Simulation summary

Sr2AgSn in Fm-3m
functional: r²SCAN
heat of formation: -0.5 eV/atom